Calculated properties

alpha-Al$_{2}$O$_{3}$ (R-3c), Al$_{i}$ defect, charge -2, spin 1/2, about C3 symmetry, nucleus: Al with 3 O at 1.89 Å, part of the defect and with the most spin by PBEsol on HSE06 geometries (remark: the state is in doubt) -> quadrupole coupling constant C$_{Q}$(²⁷Al) -27.0 MHz, spin density integrated over the atom's Voronoi cell 0.314 electrons